Task: estimate the harmonic transition-state theory on r²SCAN+rVV10//rev-vdW-DF2 result for the reaction Mo(CH2CHCH2)Cp(CO)2* → Mo(CH2CHCH2)(CO)2* + (Cp)* on Mo(110) precovered with 4.6 H per nm² (lateral cell area: 1.75 nm²) (remark: the same calculation in rev-vdW-DF2 missed its lab check on clean surfaces' barriers; a bond is so stretched that an adsorbate may be little more than its pieces; an adsorbed state may be short-lived; may be too fast, as any rise to the separated fragments isn't counted; DFT didn't follow the whole path).
Answer: log10 of the forward rate constant in s⁻¹ (200 °C) -7.6, log10 of the forward rate constant in s⁻¹ (300 °C) -4.0 and log10 of the forward rate constant in s⁻¹ (400 °C) -1.4

Task: estimate the harmonic transition-state theory on r²SCAN+rVV10//rev-vdW-DF2 result for the reaction Rh(EtCp)* + H* → Rh* + EtCpH* on Rh(211) (EtCpH: 1-ethylcyclopentadiene) (remark: the same calculation in rev-vdW-DF2 missed its lab check on barriers; the saddle is only one stage's, and another may be higher; DFT didn't follow the whole path; the saddle is mainly another motion than the bond's breaking; the slab's lower magnetic state isn't used).
Answer: log10 of the forward rate constant in s⁻¹ (200 °C, per site at unit coverages) -1.5, log10 of the forward rate constant in s⁻¹ (300 °C, per site at unit coverages) 0.8, log10 of the forward rate constant in s⁻¹ (400 °C, per site at unit coverages) 2.5 and log10 of the backward rate constant in s⁻¹ (300 °C, per site at unit coverages) 6.6